First-principles data

| compound | case | theory | remark | result |
|---|---|---|---|---|
| reaction of Al(CH₃O)₂(CH₃) with CH₃OH to form Al(CH₃O)₃ and CH₄ in the gas phase | - | transition-state theory with Eckart tunneling on CCSD(T)//ωB97X-D3(BJ) | the same calculation in ωB97M-V missed its lab check on rates; overstated, as the saddle lies below the reactants | log10 of the high-pressure-limit rate constant (cm³ molecule⁻¹ s⁻¹) at 100 °C -13.8; log10 of the high-pressure-limit rate constant (cm³ molecule⁻¹ s⁻¹) at 200 °C -13.9; log10 of the high-pressure-limit rate constant (cm³ molecule⁻¹ s⁻¹) at 300 °C -14.0; log10 of the high-pressure-limit rate constant (cm³ molecule⁻¹ s⁻¹) at 400 °C -14.0 |
| gas-phase abstraction Sc(Me-amd)3 + H → Sc(CH3NC(CH2)NCH3)(Me-amd)2 + H2 | Me-amd: N,N'-dimethylacetamidinate | transition-state theory with Eckart tunneling on ωB97M-V//ωB97X-D3(BJ) | not checked against measurements | log10 of the high-pressure-limit rate constant (cm³ molecule⁻¹ s⁻¹) at 100 °C -15.2; log10 of the high-pressure-limit rate constant (cm³ molecule⁻¹ s⁻¹) at 200 °C -14.3; log10 of the high-pressure-limit rate constant (cm³ molecule⁻¹ s⁻¹) at 300 °C -13.7; log10 of the high-pressure-limit rate constant (cm³ molecule⁻¹ s⁻¹) at 400 °C -13.2 |
| reaction of SiBr₄ with (CH₃)₂NNH₂ to form SiBr₃NHN(CH₃)₂ and HBr in the gas phase | - | transition-state theory with Eckart tunneling on ωB97M-V//ωB97X-D3(BJ) | this method missed its lab check on rates; part of the path wasn't followed, so the barrier may be higher | log10 of the high-pressure-limit rate constant (cm³ molecule⁻¹ s⁻¹) at 100 °C -22.4; log10 of the high-pressure-limit rate constant (cm³ molecule⁻¹ s⁻¹) at 200 °C -20.9; log10 of the high-pressure-limit rate constant (cm³ molecule⁻¹ s⁻¹) at 300 °C -19.9; log10 of the high-pressure-limit rate constant (cm³ molecule⁻¹ s⁻¹) at 400 °C -19.2 |
| reaction of MoO₂(NH₂)Br with NH₃ to form MoO₂(NH₂)₂ and HBr in the gas phase | - | transition-state theory with Eckart tunneling on ωB97M-V//ωB97X-D3(BJ) | this method missed its lab check on rates | log10 of the high-pressure-limit rate constant (cm³ molecule⁻¹ s⁻¹) at 100 °C -21.6; log10 of the high-pressure-limit rate constant (cm³ molecule⁻¹ s⁻¹) at 200 °C -19.8; log10 of the high-pressure-limit rate constant (cm³ molecule⁻¹ s⁻¹) at 300 °C -18.7; log10 of the high-pressure-limit rate constant (cm³ molecule⁻¹ s⁻¹) at 400 °C -17.9 |
| the gas-phase protolysis SiF2(OH)2 + H2O → SiF(OH)3 + HF | - | transition-state theory with Eckart tunneling on ωB97M-V//ωB97X-D3(BJ) | this method missed its lab check on rates | log10 of the high-pressure-limit rate constant (cm³ molecule⁻¹ s⁻¹) at 100 °C -27.0; log10 of the high-pressure-limit rate constant (cm³ molecule⁻¹ s⁻¹) at 200 °C -24.4; log10 of the high-pressure-limit rate constant (cm³ molecule⁻¹ s⁻¹) at 300 °C -22.7; log10 of the high-pressure-limit rate constant (cm³ molecule⁻¹ s⁻¹) at 400 °C -21.5 |
| gas-phase reaction Al(CH3)3 + SiH3NHSiH3 → Al(N(SiH3)2)(CH3)2 + CH4 | second reactant: a molecular model of an imide bridge; surface modeled: silicon nitride | transition-state theory with Eckart tunneling on PBE0-D3(BJ)//ωB97X-D3(BJ) | not checked against measurements | log10 of the high-pressure-limit rate constant (cm³ molecule⁻¹ s⁻¹) at 100 °C -15.6 |
| gas-phase abstraction Al(CH3CH(CH3)O)(CH3)2 + H → Al(CH3CH(CH3)O)(CH2)(CH3) + H2 | - | transition-state theory with Eckart tunneling on r2SCAN-D4//ωB97X-D3(BJ) | - | log10 of the high-pressure-limit rate constant (cm³ molecule⁻¹ s⁻¹) at 100 °C -11.6; log10 of the high-pressure-limit rate constant (cm³ molecule⁻¹ s⁻¹) at 200 °C -11.5; log10 of the high-pressure-limit rate constant (cm³ molecule⁻¹ s⁻¹) at 300 °C -11.3; log10 of the high-pressure-limit rate constant (cm³ molecule⁻¹ s⁻¹) at 400 °C -11.2 |
| reaction of SiBr₂(OH)₂ with H₂O to form SiBr(OH)₃ and HBr in the gas phase | - | transition-state theory with Eckart tunneling on r2SCAN-D4//ωB97X-D3(BJ) | the same calculation in ωB97M-V missed its lab check on rates; part of the path wasn't followed, so the barrier may be higher | log10 of the high-pressure-limit rate constant (cm³ molecule⁻¹ s⁻¹) at 100 °C -20.7; log10 of the high-pressure-limit rate constant (cm³ molecule⁻¹ s⁻¹) at 200 °C -19.4; log10 of the high-pressure-limit rate constant (cm³ molecule⁻¹ s⁻¹) at 300 °C -18.5; log10 of the high-pressure-limit rate constant (cm³ molecule⁻¹ s⁻¹) at 400 °C -17.9 |